DFT results

C14 Laves phase Fe2Ti (0001) in P63/mmc, terminated by 3 Fe over Ti and, on the other side, terminated by Ti over Fe by r2SCAN meta-GGA → averaged surface energy E_surf 2.61 J/m², mean direction-averaged surface stress (tensile positive) 1.0 N/m
Zr2Te3 in R-3, (0001) surface, ending in Zr over 3 Te and, on the other side, ending in 3 Te over Zr by r2SCAN+rVV10 → averaged surface energy E_surf 0.80 J/m², mean direction-averaged surface stress (tensile positive) -0.2 N/m
Ir4Ge5 in P-4c2, (100) surface, ending in half a plane of Ge over Ge and Ge by r2SCAN meta-GGA → averaged surface energy E_surf 1.91 J/m², mean direction-averaged surface stress (tensile positive) 1.7 N/m
Au3Cu (110) in Pm-3m, terminated by CuAu over 2 Au and, on the other side, terminated by 2 Au over CuAu by r2SCAN meta-GGA → averaged surface energy E_surf 1.19 J/m², mean direction-averaged surface stress (tensile positive) 1.3 N/m
B2Co3Tm (10-10) in P6/mmm, terminated by B over 2 Co and, on the other side, terminated by TmCo over B by r2SCAN meta-GGA → averaged surface energy E_surf 2.65 J/m², mean direction-averaged surface stress (tensile positive) 0.4 N/m
AlCuSSe (110) in Cc, terminated by Cu over Se and Cu and, on the other side, terminated by Se over Al by r2SCAN meta-GGA → averaged surface energy E_surf 0.52 J/m², mean direction-averaged surface stress (tensile positive) 0.2 N/m
C24H24Cl6Cu2N4O8 in P-1, (001) surface, ending in H (out of CuO2H3) over C, N, H (out of CH), C (out of CCl), N, CH, C, C, C (out of CCl) and H and, on the other side, ending in Cl (out of CCl) over Cl, C, 2 H, Cl (out of CCl), H, C (out of CH), OH, C, CuO2H2 (out of CuO2H3) and O by r2SCAN+rVV10 → averaged surface energy E_surf 0.26 J/m², mean direction-averaged surface stress (tensile positive) -0.1 N/m
Cu2SmSn2 (001) in P4/nmm, terminated by Sm over Sn and, on the other side, terminated by Cu over 2 Sn by r2SCAN meta-GGA → averaged surface energy E_surf 1.01 J/m², mean direction-averaged surface stress (tensile positive) -0.1 N/m
LiSr4Si4N8F in P4nc, (101) surface, ending in half a plane of F over Sr and, on the other side, ending in SrF0.5 (out of SrF) over N by r2SCAN meta-GGA → averaged surface energy E_surf 1.54 J/m², mean direction-averaged surface stress (tensile positive) 0.7 N/m
HfMgPdZr (101) in P4mm, terminated by half a layer of Hf over Pd and, on the other side, terminated by half a layer of Hf over Zr by r2SCAN meta-GGA → averaged surface energy E_surf 1.77 J/m², mean direction-averaged surface stress (tensile positive) 1.8 N/m
BiInTe2 in R3m, (01-12) surface, ending in half a plane of In over Te by r2SCAN+rVV10 → averaged surface energy E_surf 0.42 J/m², mean direction-averaged surface stress (tensile positive) 0.1 N/m
Cu2SSiTe3Zn (11-1) in Cm, terminated by half a layer of Zn over S and, on the other side, terminated by half a layer of Zn over Te by r2SCAN meta-GGA → averaged surface energy E_surf 0.40 J/m², mean direction-averaged surface stress (tensile positive) -0.1 N/m
BiHgN (001) in P-1, terminated by N over Hg and, on the other side, terminated by Bi over Bi and N by r2SCAN+rVV10 → averaged surface energy E_surf 0.26 J/m², mean direction-averaged surface stress (tensile positive) 0.3 N/m
CdGaSSb (01-18) in R3m, terminated by half a layer of CdS over GaSb by r2SCAN+rVV10 → averaged surface energy E_surf 0.67 J/m², E_SS − E_V (filled surface states) 0.39 eV, mean direction-averaged surface stress (tensile positive) 0.4 N/m
Fe2LuSi2 (001) in I4/mmm, terminated by Si over 2 Fe and, on the other side, terminated by Lu over Si by r2SCAN meta-GGA → averaged surface energy E_surf 2.08 J/m², mean direction-averaged surface stress (tensile positive) 0.4 N/m
perovskite-type BRh3Tm (110), terminated by TmRhB over 2 Rh and, on the other side, terminated by 2 Rh over TmRhB by r2SCAN meta-GGA → averaged surface energy E_surf 2.31 J/m², mean direction-averaged surface stress (tensile positive) 1.3 N/m
Rh2Si2Tb (101) in I4/mmm, terminated by Rh over Si and, on the other side, terminated by Tb over Rh by r2SCAN meta-GGA → averaged surface energy E_surf 2.09 J/m², mean direction-averaged surface stress (tensile positive) 1.0 N/m
ordered Zr2Ge0.5Si0.5 (001) in P4/mcc, terminated by GeSi over 4 Zr and, on the other side, terminated by 4 Zr over GeSi by r2SCAN meta-GGA → averaged surface energy E_surf 2.12 J/m², mean direction-averaged surface stress (tensile positive) 1.5 N/m
Ti5C4O in R-3m, (10-11) surface, ending in Ti over C, Ti, Ti, C and C and, on the other side, ending in Ti over C, Ti, O and C by r2SCAN meta-GGA → averaged surface energy E_surf 3.00 J/m², mean direction-averaged surface stress (tensile positive) 1.0 N/m
ordered Sr0.5Ca0.5CO3 (100) in Pmc21, terminated by O over SrCO and, on the other side, terminated by O over CaCO by r2SCAN meta-GGA → averaged surface energy E_surf 0.80 J/m², E_SS − E_V (filled surface states) 0.86 eV, mean direction-averaged surface stress (tensile positive) 1.6 N/m
full-Heusler Ni2HfSn in Fm-3m, (100) surface, ending in HfSn over 2 Ni and, on the other side, ending in 2 Ni over HfSn by r2SCAN meta-GGA → averaged surface energy E_surf 2.00 J/m², mean direction-averaged surface stress (tensile positive) 2.0 N/m
FeGa5 in I4/mcm, (101) surface, ending in Ga over Fe and, on the other side, ending in 3 Ga over Ga by r2SCAN meta-GGA → averaged surface energy E_surf 1.02 J/m², mean direction-averaged surface stress (tensile positive) 0.2 N/m
Pt3Sb in I4/mmm, (101) surface, ending in half a plane of Sb over Pt by r2SCAN meta-GGA → averaged surface energy E_surf 1.37 J/m², mean direction-averaged surface stress (tensile positive) 2.4 N/m
AlCa3Zn3 (001) in Cmcm, terminated by CaZn over Ca and, on the other side, terminated by Ca over Zn by r2SCAN meta-GGA → averaged surface energy E_surf 0.76 J/m², mean direction-averaged surface stress (tensile positive) 0.5 N/m